1. AlGaCaO$_{4}$ (No. 74): hybrid DFT (HSE06) calculated E$_{g}$^dir 5.06 eV
2. LiCaCuSnS4 (I-4): hybrid DFT (HSE06) calculated E$_{g}$^dir 2.63 eV